DFT results

crystal & case & theory & remark & mean initial-state ΔEB(O 1s) relative to the same atoms with no defect [eV] \\
\hline
amorphous ternary oxide containing gallium and zinc in a mole ratio of 1 to 1 & 13 O atoms (those within 4 Å of the defect) at an O vacancy (charge +2; the missing O was bonded to 2 Ga and 1 Zn; nearest metals Ga at 2.0 Å, Ga at 2.1 Å, Zn at 2.1 Å, Ga at 2.2 Å and Ga at 3.2 Å) & r2SCAN & not checked against measurements; a learned potential made the glass; includes a lasting rearrangement of the glass; without the cell's charged background, about 0.2 eV higher per unit of positive charge & 0.08 \\
amorphous In-Ga-Zn oxide (In:Ga:Zn = 3:1:1) & 16 non-hydroxyl O atoms (those within 4 Å of the defect) at an O vacancy holding two H (charge +2; as one H on metal and a hydroxyl; the missing O was bonded to 3 In and 1 Zn; nearest metals In at 2.1 Å, In at 2.2 Å, Zn at 2.7 Å, In at 2.7 Å and Zn at 2.9 Å) & r2SCAN & not checked against measurements; a learned potential made the glass; without the cell's charged background, about 0.2 eV higher per unit of positive charge & 0.12 \\
amorphous ternary oxide containing indium and gallium in a mole ratio of 2 to 1 & 15 O atoms (those within 4 Å of the defect) at an O vacancy holding one H (charge -1; as H on metal; the missing O was bonded to 4 In; nearest metals In at 2.0 Å, In at 2.2 Å, In at 2.4 Å, In at 2.6 Å and Ga at 3.4 Å) & r2SCAN & not checked against measurements; a learned potential made the glass; it may ionize in a larger cell; metals trap two of the electrons, and in HSE06 such forms are almost never as stable as charge +1; includes a lasting rearrangement of the glass; without the cell's charged background, about 0.2 eV higher per unit of positive charge & 0.23 \\
amorphous ternary oxide containing indium and gallium in a mole ratio of 3 to 1 & 14 O atoms (those within 4 Å of the defect) at an O vacancy holding one H (charge +1; as H on metal; the missing O was bonded to 3 In and 1 Ga; nearest metals In at 2.1 Å, Ga at 2.2 Å, In at 2.2 Å, In at 2.5 Å and In at 3.4 Å) & r2SCAN & not checked against measurements; a learned potential made the glass; without the cell's charged background, about 0.2 eV higher per unit of positive charge & 0.20 \\
amorphous ternary oxide containing gallium and zinc in a mole ratio of 1 to 2 & 11 O atoms (those within 4 Å of the defect) at an O vacancy (charge 0; the missing O was bonded to 1 Ga and 2 Zn; nearest metals Zn at 1.3 Å, Ga at 1.6 Å, Zn at 2.2 Å, Zn at 3.4 Å and Ga at 3.4 Å) & r2SCAN & not checked against measurements; a learned potential made the glass & 0.02 \\
amorphous ternary oxide containing gallium and zinc in a mole ratio of 1 to 5 & 17 O atoms (those within 4 Å of the defect) at an O vacancy with one H 2.3 Å away (charge -1; as H on metal; the missing O was bonded to 1 Ga and 3 Zn; the metals nearest to the vacant site are Zn at 1.3 Å, Ga at 1.5 Å, Zn at 2.0 Å, Zn at 2.4 Å and Zn at 3.5 Å) & r2SCAN & not checked against measurements; a learned potential made the glass; metals trap two of the electrons, and in HSE06 such forms are almost never as stable as charge +1; without the cell's charged background, about 0.2 eV higher per unit of positive charge & 0.02 \\
a-InGaZnO (In:Ga:Zn = 1:1:4) & 14 O atoms (those within 4 Å of the defect) at an O vacancy holding one H (charge -1; as H on metal; the missing O was bonded to 1 Ga and 2 Zn; nearest metals Zn at 1.4 Å, Ga at 1.8 Å, Zn at 2.0 Å, Zn at 3.4 Å and In at 3.6 Å) & r2SCAN & not checked against measurements; a learned potential made the glass; it may ionize in a larger cell; metals trap two of the electrons, and in HSE06 such forms are almost never as stable as charge +1; without the cell's charged background, about 0.2 eV higher per unit of positive charge & -0.15 \\
a-InGaZnO (In:Ga:Zn = 5:1:3) & 11 O atoms (those within 4 Å of the defect) at interstitial H (charge -1; as H on metal; nearest metals In at 1.8 Å, In at 1.9 Å, Zn at 2.8 Å, Ga at 2.9 Å and Zn at 3.2 Å) & r2SCAN & not checked against measurements; a learned potential made the glass; usually not the lowest form at this charge; without the cell's charged background, about 0.2 eV higher per unit of positive charge & 0.05 \\